Simulation summary

| formula | space group | system | functional | remark | result |
|---|---|---|---|---|---|
| Sr2SH2 | I4/mmm | - | PET-MAD-S 1.6 (machine-learned potential) | - | elastic stiffness coefficient c44 16.72 GPa; Poisson's ratio νH in the Hill approximation 0.257; polycrystalline longitudinal elastic wave velocity vl 4.830 km/s; S-wave velocity of the polycrystalline material 2.761 km/s; ΘD (elastic) 343.2 K |
| W2Ir3Co3 | P-6m2 | - | PET-OMat-S (machine-learned potential) | - | elastic stiffness coefficient c44 139.2 GPa; Poisson's ratio νH in the Hill approximation 0.269; polycrystalline longitudinal elastic wave velocity vl 5.432 km/s; S-wave velocity of the polycrystalline material 3.052 km/s; ΘD (elastic) 425.8 K |
| Ca7Sb3O2 | I4/mmm, tetragonal | using the Ca7Bi3O2 cell parameters | MACE-MPA-0 (machine-learned potential) | - | elastic stiffness coefficient c44 27.91 GPa; Poisson's ratio νH in the Hill approximation 0.208; polycrystalline longitudinal elastic wave velocity vl 4.571 km/s; S-wave velocity of the polycrystalline material 2.774 km/s; ΘD (elastic) 307.3 K |
| PdCo4 | R-3m, rhombohedral | - | EAM (force field) | - | elastic stiffness coefficient c44 53.85 GPa; Poisson's ratio νH in the Hill approximation 0.350; polycrystalline longitudinal elastic wave velocity vl 5.218 km/s; S-wave velocity of the polycrystalline material 2.505 km/s; ΘD (elastic) 365.5 K |
| Ga3Co4Hf | I4/mmm, tetragonal | - | PET-OMat-S (machine-learned potential) | - | elastic stiffness coefficient c44 94.27 GPa; Poisson's ratio νH in the Hill approximation 0.369; polycrystalline longitudinal elastic wave velocity vl 4.746 km/s; S-wave velocity of the polycrystalline material 2.162 km/s; ΘD (elastic) 309.9 K |
| CuLi2Cl3 | I4/mmm, tetragonal | - | MACE-MPA-0 (machine-learned potential) | - | elastic stiffness coefficient c44 22.28 GPa; Poisson's ratio νH in the Hill approximation 0.312; polycrystalline longitudinal elastic wave velocity vl 4.490 km/s; S-wave velocity of the polycrystalline material 2.348 km/s; ΘD (elastic) 303.4 K |
| ZnSr2O3 | P-3m1, trigonal | using the Ca2ZnO3 cell parameters | rigid-ion Morse (force field) | - | elastic stiffness coefficient c44 130.1 GPa; Poisson's ratio νH in the Hill approximation 0.374; polycrystalline longitudinal elastic wave velocity vl 6.353 km/s; S-wave velocity of the polycrystalline material 2.848 km/s; ΘD (elastic) 417.2 K |
| CuNiCo4 | P-6, hexagonal | - | EAM (force field) | - | elastic stiffness coefficient c44 59.37 GPa; Poisson's ratio νH in the Hill approximation 0.328; polycrystalline longitudinal elastic wave velocity vl 5.451 km/s; S-wave velocity of the polycrystalline material 2.756 km/s; ΘD (elastic) 411.0 K |
| GaFePdHf | F-43m, cubic | - | HSE06 | not the ground state | elastic stiffness coefficient c44 67.50 GPa; maximum spin magnetic moment on a single atom 2.303 μ_B; Poisson's ratio νH in the Hill approximation 0.326; polycrystalline longitudinal elastic wave velocity vl 4.357 km/s; S-wave velocity of the polycrystalline material 2.212 km/s; ΘD (elastic) 295.7 K |
| Ga5Al2As3Sb4 | R3m | - | SevenNet-0 (machine-learned potential) | - | elastic stiffness coefficient c44 17.42 GPa; Poisson's ratio νH in the Hill approximation 0.319; empirical Vickers hardness estimate 2.917 GPa; polycrystalline longitudinal elastic wave velocity vl 3.871 km/s; S-wave velocity of the polycrystalline material 1.996 km/s; ΘD (elastic) 221.1 K |
| Pb5MgSe3Te3 | P3m1 | - | MACE-MPA-0 (machine-learned potential) | - | elastic stiffness coefficient c44 29.21 GPa; Poisson's ratio νH in the Hill approximation 0.294; polycrystalline longitudinal elastic wave velocity vl 3.025 km/s; S-wave velocity of the polycrystalline material 1.634 km/s; ΘD (elastic) 172.4 K |
| CdCa2H6 | I4/mmm, tetragonal | - | SevenNet-l3i5 (machine-learned potential) | doubtful: it relaxed to a cell whose proportions differ from the given one's by over 8% | elastic stiffness coefficient c44 24.92 GPa; Poisson's ratio νH in the Hill approximation 0.285; polycrystalline longitudinal elastic wave velocity vl 4.625 km/s; S-wave velocity of the polycrystalline material 2.535 km/s; ΘD (elastic) 371.9 K |
| NiRu3Hf8 | P4/mmm, tetragonal | - | PET-OMat-S (machine-learned potential) | - | elastic stiffness coefficient c44 55.87 GPa; Poisson's ratio νH in the Hill approximation 0.314; polycrystalline longitudinal elastic wave velocity vl 4.087 km/s; S-wave velocity of the polycrystalline material 2.126 km/s; ΘD (elastic) 268.1 K |
| Sn4InAu2 | R-3m, rhombohedral | - | r2SCAN | - | elastic stiffness coefficient c44 15.50 GPa; Poisson's ratio νH in the Hill approximation 0.408; polycrystalline longitudinal elastic wave velocity vl 2.975 km/s; S-wave velocity of the polycrystalline material 1.173 km/s; ΘD (elastic) 134.1 K |
| Zn2Cu2Pb3P4 | P-3m1, trigonal | - | PET-OMat-S (machine-learned potential) | - | elastic stiffness coefficient c44 27.26 GPa; Poisson's ratio νH in the Hill approximation 0.300; polycrystalline longitudinal elastic wave velocity vl 3.815 km/s; S-wave velocity of the polycrystalline material 2.041 km/s; ΘD (elastic) 247.6 K |
| Sn2NiAgCu | P3m1, trigonal | - | MACE-MPA-0 (machine-learned potential) | - | elastic stiffness coefficient c44 27.72 GPa; Poisson's ratio νH in the Hill approximation 0.373; polycrystalline longitudinal elastic wave velocity vl 3.638 km/s; S-wave velocity of the polycrystalline material 1.635 km/s; ΘD (elastic) 208.9 K |
| AgTa4 | I4/m, tetragonal | - | SevenNet-l3i5 (machine-learned potential) | doubtful: it relaxed to a cell whose proportions differ from the given one's by over 8% | elastic stiffness coefficient c44 52.84 GPa; Poisson's ratio νH in the Hill approximation 0.408; polycrystalline longitudinal elastic wave velocity vl 3.601 km/s; S-wave velocity of the polycrystalline material 1.418 km/s; ΘD (elastic) 181.4 K |
| PdCuRu10 | P-6m2, hexagonal | - | MACE-MPA-0 (machine-learned potential) | - | elastic stiffness coefficient c44 120.6 GPa; Poisson's ratio νH in the Hill approximation 0.275; polycrystalline longitudinal elastic wave velocity vl 6.488 km/s; S-wave velocity of the polycrystalline material 3.617 km/s; ΘD (elastic) 498.9 K |
| V2FeSi2 | P4/mbm, tetragonal | - | PET-OMat-S (machine-learned potential) | doubtful: it relaxed to a cell whose proportions differ from the given one's by over 8% | elastic stiffness coefficient c44 138.2 GPa; Poisson's ratio νH in the Hill approximation 0.273; polycrystalline longitudinal elastic wave velocity vl 7.542 km/s; S-wave velocity of the polycrystalline material 4.218 km/s; ΘD (elastic) 599.3 K |
| TiMnCo4 | F-43m | - | PBEsol | - | elastic stiffness coefficient c44 105.4 GPa; maximum spin magnetic moment on a single atom 3.322 μ_B; spin-orbit-induced magnetic anisotropy energy (positive for an easy axis) 0.000 meV per atom; MAE per unit volume (positive for easy-axis anisotropy) 0.000 MJ/m³; orbital contribution to the magnetic moment of the most magnetic element 0.024 μ_B; Poisson's ratio νH in the Hill approximation 0.291 |
| BaMgAu | P-62m | - | SevenNet-0 (machine-learned potential) | doubtful: it relaxed to a cell whose proportions differ from the given one's by over 8% | elastic stiffness coefficient c44 16.77 GPa; Poisson's ratio νH in the Hill approximation 0.366; polycrystalline longitudinal elastic wave velocity vl 2.423 km/s; S-wave velocity of the polycrystalline material 1.115 km/s; ΘD (elastic) 120.2 K |
| InGaSb2 | P3m1 | - | vdW-DF2 | - | elastic stiffness coefficient c44 14.69 GPa; Poisson's ratio νH in the Hill approximation 0.254; empirical Vickers hardness estimate 2.651 GPa; polycrystalline longitudinal elastic wave velocity vl 3.312 km/s; S-wave velocity of the polycrystalline material 1.902 km/s; ΘD (elastic) 189.4 K |
| BaZn2As2 | P-3m1 | - | BEEF-vdW | - | elastic stiffness coefficient c44 19.80 GPa; Poisson's ratio νH in the Hill approximation 0.262; polycrystalline longitudinal elastic wave velocity vl 3.860 km/s; S-wave velocity of the polycrystalline material 2.193 km/s; ΘD (elastic) 247.6 K |
| NiCo7 | Fm-3m, cubic | - | BEEF-vdW | - | elastic stiffness coefficient c44 142.7 GPa; maximum spin magnetic moment on a single atom 1.691 μ_B; Poisson's ratio νH in the Hill approximation 0.310; polycrystalline longitudinal elastic wave velocity vl 6.004 km/s; S-wave velocity of the polycrystalline material 3.153 km/s; ΘD (elastic) 471.9 K |